First-principles data

According to DD-PBE0 on HSE06 geometries, Cl on C's site next to P on Si's site in 4H-SiC (P63mc) (4H polytype, charge +1, spin 1/2, on the hexagonal site of C and the hexagonal site of Si, about Cs symmetry, nucleus: C with 4 Si at 1.88 to 1.90 Å, 4.4 Å from the atom with the most spin) has an A_iso(¹³C) of 23.0 MHz, a dipolar ¹³C hyperfine coupling constant T (A∥ = a_iso + 2T) of 1.41 MHz and a net spin within the atom's Voronoi cell of 0.015 electrons.
According to HSE06, the oxygen-oxygen pair (O_C–O_C) in C (#227) (charge -1, spin 1/2, about Cs symmetry, nucleus: C with 4 C at 1.53 to 1.55 Å, 2.35 Å from the atom with the most spin) has an A_iso(¹³C) of 29.6 MHz, a dipolar ¹³C hyperfine coupling constant T (A∥ = a_iso + 2T) of 2.83 MHz, a net spin within the atom's Voronoi cell of 0.026 electrons, an atomic s spin population ρs (PAW sphere) of 0.004 electrons and a p-projected spin magnetization within the atom's PAW sphere of 0.013 electrons.